Computed values

Within r2SCAN meta-GGA, HfTiS4 in I-4m2 (remark: doubtful: the gap is so narrow that the bands may be crossed or inverted) is found to have a theoretical band gap of 0.04 eV. bcc columbium ((001) biaxial strain, ε = -1%) was studied in r2SCAN meta-GGA, where its theoretical band gap equals 0.00 eV. Experiment gives unstrained Nb (Im-3m) a band gap of 0 eV (a metal, no gap). hexagonal dicalcium nitride hydride (Ca2NH) in P-6m2 (pressure: 6 GPa) was studied in GGA-PBEsol, where its theoretical band gap equals 1.14 eV. Within HSE06@PBE, trigonal HfZrSnSe6 in P3m1 is found to have a theoretical band gap of 0.96 eV.